Simulation summary

crystal, case, theory, remark, result
α-cristobalite SiO2(101) with 4.9 single silanols per nm², "band of the Si-O stretch of OH bonded to Hf and Si (one mode per cell) at the reacting site after the step O-Hf(NEtMe)(OH)2* + H2O → O-Hf(OH)3* + HNEtMe (earlier: Hf(NEtMe)4 binds at O-H and loses NEtMe as HNEtMe, then H2O replaces the grafted group's NEtMe with OH, releasing HNEtMe (twice)), 1.6 nm² cell", rev-vdW-DF2, the product may have lower forms, mean bond length ⟨r⟩ of the stretching bonds 1.682 angstrom
Mo(110) with no preadsorbed species, "band of the symmetric N-H stretch of NH2 bonded to Mo and N (one mode per cell) at the reacting site after the step N2H4 → NHNH2* + H* (N2H4 dissociates at a bond to H), 1.1 nm² surface cell", rev-vdW-DF2, the product may have lower forms, mean bond length ⟨r⟩ of the stretching bonds 1.031 angstrom
otherwise Cl-passivated Ge(001)-(2×1) surface, "band of the Ge-H stretch of GeH bonded to three Ge (one mode per cell) at the reacting site after the step SiH4(g) → SiH3* + H* (at the two atoms of one dimer (bare Ge and bare Ge)), 2.6 nm² surface cell", GGA-PBEsol, the product may have lower forms, mean bond length ⟨r⟩ of the stretching bonds 1.542 angstrom
"ruthenium(0001) carrying a quarter monolayer of oxygen in hcp hollows, (2×2)", "band of the Si-O stretch of O bonded to three Ru and Si (mixed with the symmetric Ru-O stretch of O bonded to three Ru and Si; one mode per cell) at the reacting site after the step SiMe3(NMe2) → SiMe3* + NMe2*, 1.0 nm² surface cell", r2SCAN+rVV10, the product may have lower forms, "mean bond length ⟨r⟩ of the stretching bonds 1.675 angstrom; interatomic force constant along the bond axis, from the Cartesian Hessian 17.5 eV/Å²; contrib. of named motion to band 61 %"
amorphous InGaZnO4 with 6.9 OH per nm², "band of the symmetric Si-O stretch of O bonded to Ga and Si (mixed with the Ga-O stretch of O bonded to Ga and Si; one mode per cell) at the reacting site after the step O-H* + O-Si(SiCl3)Cl2* → (O)2Si(SiCl3)Cl* + HCl (earlier: Si2Cl6 binds at O-H and loses Cl as HCl; SiCl3 = trichlorosilyl), 1.2 nm² cell", r2SCAN+rVV10, "one small patch, and a learned potential made the glass; the product may have lower forms", "mean bond length ⟨r⟩ of the stretching bonds 1.607 angstrom; interatomic force constant along the bond axis, from the Cartesian Hessian 30.0 eV/Å²; contrib. of named motion to band 75 %"
"OH-covered monoclinic HfO2(-111) (2.3 terminal OH nm⁻², 2.3 bridging OH nm⁻²)", "band of the O-H stretch of OH bonded to two Hf (2 modes per cell) at the reacting site before the step O-H* + HfCp2Cl2 → O-Hf(C5H5)2Cl* + HCl, 1.3 nm² surface cell", rev-vdW-DF2, "other bonds also changed, which the equation doesn't show", mean bond length ⟨r⟩ of the stretching bonds 0.975 angstrom
(10-10) surface of β-Si3N4 bearing 4.5 NH2 and 4.5 NH per square nanometer, "band of the N-H stretch of hydrogen-bonded NH2 bonded to Hf and Si (one mode per cell) at the reacting site after the step N-H* + Hf(NMe2)4 → N-Hf(NMe2)3* + HNMe2, 1.3 nm² surface cell", r2SCAN+rVV10, the product may have lower forms, "mean bond length ⟨r⟩ of the stretching bonds 1.034 angstrom; interatomic force constant along the bond axis, from the Cartesian Hessian 32.8 eV/Å²; H···N hydrogen-bond length 1.89 angstrom"
surface-hydroxylated α-Al2O3(0001) with bridge-bonded OH at an areal density of 15.3 nm⁻², "band of the symmetric Si-C stretch of CH3 bonded to Si (one mode per cell) at the reacting site before the step O-SiMe3* + AlMe3 → O-AlMe2* + SiMe4 (earlier: SiMe3(NMe2) binds at O-H and loses NMe2 as HNMe2), 1.4 nm² surface cell", r2SCAN+rVV10, -, "mean bond length ⟨r⟩ of the stretching bonds 1.882 angstrom; interatomic force constant along the bond axis, from the Cartesian Hessian 13.7 eV/Å²; contrib. of named motion to band 61 %"
clean 2×1-reconstructed Si0.75Ge0.25(001) surface, "band of the antisymmetric P-H stretch of PH2 bonded to Si (one mode per cell) at the reacting site after the step PH3(g) → PH2* + H* (at the two atoms of one dimer (bare Si and bare Si)), 2.4 nm² surface cell", r2SCAN+rVV10, the product may have lower forms, "mean bond length ⟨r⟩ of the stretching bonds 1.424 angstrom; interatomic force constant along the bond axis, from the Cartesian Hessian 19.4 eV/Å²"
hydroxylated hexagonal La2O3(0001) at a coverage of 10.0 OH per nm², "band of the symmetric La-O stretch of OH bonded to Hf and two La (mixed with the antisymmetric La-O stretch of O bonded to Hf and three La; skeletal bend at Hf bonded to two Cl and four O; one mode per cell) at the reacting site after the step O-HfCl3* + H2O → O-HfCl2(OH)* + HCl (earlier: HfCl4 binds at O-H and loses Cl as HCl), 1.2 nm² surface cell", rev-vdW-DF2, one of several forms of this termination; the product may have lower forms, mean bond length ⟨r⟩ of the stretching bonds 2.520 angstrom
H/Si(100)-(2×1) at 1 ML coverage (one H on each dimerized Si), "band of the symmetric N-C stretch of CH3 bonded to N (2 modes per cell) at the reacting site after the step Si-H* + HfCp(NMe2)3 → Si-Hf(C5H5)(NMe2)2* + HNMe2, 1.2 nm² surface cell", GGA-PBEsol, the product may have lower forms, mean bond length ⟨r⟩ of the stretching bonds 1.447 angstrom